Calculated properties

Q: What does PBEsol give for copper in Fm-3m, #225 (uniaxial strain ∥ [111]: +1.6%)?
A: The density of states within about 0.2 eV of the Fermi level is 0.299 states/eV per atom, the mean Fermi velocity is 10.85 10⁵ m/s and the energy relative to the unstrained cell is 1.160 meV/atom.